First-principles data

## hexagonal LaAuO₂ (lanthanum gold oxide) (#194)
GGA-PBEsol results
remark: without LO-TO splitting
highest zone-center phonon frequency: 655 cm-1

## rhombohedral ordered InSe₀.₇₅S₀.₂₅ (#160), -1% biaxial strain in the (0001) plane
DFT-LDA results
computed smallest direct gap: 0.467 eV

## In3GaN4 (I-42m), +2% biaxial strain in the (001) plane
PBEsol on HSE06 bands with spin–orbit coupling results
electron mobility at 300 K (mean over directions): 3984 cm²/(V s)
electron mobility at 300 K (in the strained plane, on average): 3952 cm²/(V s)
electron mobility at 300 K (normal to the strained plane): 4047 cm²/(V s)
hole mobility at 300 K (mean over directions): 82.82 cm²/(V s)
hole mobility at 300 K (in the strained plane, on average): 66.00 cm²/(V s)
hole mobility at 300 K (normal to the strained plane): 116.4 cm²/(V s)

## Ga2AlP2As (I-4m2), -0.75% biaxial strain in the (001) plane
DD-RSH-CAM results
computed band gap: 2.04 eV

## cubic Hg-Pt-Sn compound Hg₃PtSn₈ (#221)
HSE06 hybrid DFT results
lowest optical phonon at the zone centre (negative if imaginary): 31.70 cm⁻¹

## Rb2SrCdCl6 (Fm-3m)
PBEsol+D3(BJ) results
computed smallest direct gap: 4.341 eV

## CuPt-ordered InAlP2 (R3m), -3% biaxial strain in the (0001) plane, other dimensions held
PET-OMat-S+D3(BJ) (machine-learned potential) results
lowest optical phonon at the zone centre (negative if imaginary): 55.84 cm⁻¹

## monoclinic Ag-Pt-Cu-Al compound Ag₂PtCuAl₂ (#5), on the lattice of Ir2PtCuAl2
r2SCAN meta-GGA results
density of states within about 0.2 eV of the Fermi level: 0.242 states/eV per atom
Drude plasma energy (mean over directions): 5.418 eV
resistivity times mean free path, ρλ (mean over directions): 14.09 10⁻¹⁶ Ω m²